Calculated properties

Formula & Space group & System & Theory & Remark & Defect formation energy [eV] \\
\hline
Al$_2$SSe$_2$ & Imm2 & neutral S monovacancy, 45-atom cell, chemical potentials of the pure elements & r²SCAN & - & 2.76 \\
Y$_6$Ge$_2$BiTe$_3$ & C2/m & neutral Bi antisite on the Te site (site 1 of 2), 36-atom cell, chemical potentials of the pure elements & BEEF-vdW & doubtful: it includes the strain energy of another functional's geometry & 1.23 \\
VZn3Ga3 & R-3m & neutral Zn-on-V antisite, 28-atom cell, from the pure elements & PET-OMat-S (machine-learned potential) & - & 2.39 \\
AlZn$_3$ & P4/mmm & neutral Zn antisite on the Al site, in the aluminum-rich limit, using a cell of 32 atoms & HSE & doubtful: it includes the strain energy of another functional's geometry & -0.16 \\
SrLaAsS & R3m & neutral La-on-Sr antisite, 28-atom cell, from the pure elements & HSE & doubtful: it includes the strain energy of another functional's geometry & -0.41 \\
Zn$_2$Cd$_5$STe$_6$ & P1 & neutral interstitial S, 28-atom cell, chemical potentials of the pure elements & r²SCAN+rVV10 & doubtful: it includes the strain energy of another functional's geometry & 0.68 \\
SrPbTeO6 & P312 & neutral O vacancy, 27-atom cell, from the pure elements & r²SCAN & - & 2.48 \\
Sn$_2$CaS$_4$ & Ama2 & neutral S monovacancy (3-fold site), 28-atom cell, chemical potentials of the pure elements & r²SCAN+SOC & - & 1.24 \\
ZrCuCsSe$_3$ & Cmcm & neutral Zr antisite on the Cu site, 36-atom cell, chemical potentials of the pure elements & AM05 & doubtful: it includes the strain energy of another functional's geometry & -0.71 \\
AlGa$_2$PAs$_2$ & P3m1 & neutral Ga monovacancy (site 1 of 4), 48-atom cell, chemical potentials of the pure elements & DFT-LDA & doubtful: it includes the strain energy of another functional's geometry & 3.56 \\
In2Ga2As3Sb & Pmm2 & neutral Ga vacancy (next to 4 As), 32-atom cell, from the pure elements & HSE & doubtful: it includes the strain energy of another functional's geometry & 4.05 \\
CuRbC$_2$ & P4$_2$/mmc & neutral Cu monovacancy, 32-atom cell, chemical potentials of the pure elements & r²SCAN & - & 3.56 \\
V6AuSi & Pm-3 & neutral Si-on-Au antisite, 32-atom cell, from the pure elements & MACE-MPA-0 (machine-learned potential) & - & -1.87 \\
Mg2Pb2SnS5 & R3m & neutral Pb vacancy (site 1 of 2), 30-atom cell, from the pure elements & GGA-PBEsol & - & 1.29 \\
CrMoNb$_2$N$_4$ & C2/m & neutral Cr antisite on the Nb site, 32-atom cell, chemical potentials of the pure elements & PET-OMat-S (machine-learned potential) & - & 1.44 \\
Bi$_5$ZnSr$_8$ & I$\bar{4}$ & neutral Zn antisite on the Bi site (site 1 of 2), 28-atom cell, chemical potentials of the pure elements & GGA-PBEsol & - & 2.57 \\
Tl$_2$RbCsI$_4$ & P2/m & neutral Tl monovacancy (site 2 of 2), 32-atom cell, chemical potentials of the pure elements & HSE & doubtful: it includes the strain energy of another functional's geometry & 2.57 \\
In2Al2NP3 & P3m1 & neutral N vacancy, 32-atom cell, from the pure elements & rMS-RPBEl & doubtful: it includes the strain energy of another functional's geometry & 0.31 \\
Ti6GaSn2 & P31m & neutral Ga-on-Sn antisite, 27-atom cell, from the pure elements & PET-OMat-S (machine-learned potential) & - & 0.06 \\
CaBiBS4 & P-1 & neutral Ca interstitial, 28-atom cell, from the pure elements & r²SCAN & doubtful: it includes the strain energy of another functional's geometry & -1.60 \\
ZnPtSc & P31m & neutral Sc antisite on the Zn site, 27-atom cell, chemical potentials of the pure elements & r²SCAN+D3(BJ) & - & -0.33 \\
Sc$_4$SSe$_5$ & C2/m & neutral S antisite on the Se site (site 1 of 3), 30-atom cell, chemical potentials of the pure elements & HSE & doubtful: it includes the strain energy of another functional's geometry & -0.28 \\
OsBa$_2$H$_6$ & Fm$\bar{3}$m & neutral Ba monovacancy, 36-atom cell, chemical potentials of the pure elements & GGA-PBEsol & - & 5.55 \\
potassium difluorophosphate (KPO$_2$F$_2$) & Pnma & neutral P monovacancy, 24-atom cell, chemical potentials of the pure elements & HSE & - & 10.66 \\